We ran binary-encounter-Bethe (BEB) theory on Hartree-Fock orbitals with an ωB97M-V threshold on gaseous CHF2O (name: difluoromethoxy radical) and found that its peak total electron-impact ionization cross section is 4.85 Å².

We ran r2SCAN on V_O + 2 F near the a-Al2O3/a-InGaZn4O7 interface (a-Al2O3 side of interface 1, d = 0.1 Å) (remark: one site in one model; shallow levels aren't counted) and found that its stable charge across the gap of amorphous InGaZn4O7 is 0.00 e.

When the gas-phase dissociative ionization e⁻ + BMeBr → BBr⁺ + CH3 + 2 e⁻ is calculated with PBE0-D3(BJ)//ωB97X-D3(BJ) (remark: not checked against measurements), the thermochemical threshold energy at 0 K is 12.57 eV.

We ran r²SCAN+rVV10+SOC on vacancy–substitutional complex V_Se–Hf_W in a freestanding 2H-WSe2 sheet (remark: such values missed their lab check) and found that its transition level above valence band (0/-1) is 0.38 eV, its transition level below conduction band (0/-1) is 1.03 eV, its transition level relative to the vacuum level (0/-1) is -4.71 eV, its transition level above valence band (-1/-2) is 1.24 eV, its transition level below conduction band (-1/-2) is 0.17 eV and its transition level relative to the vacuum level (-1/-2) is -3.85 eV.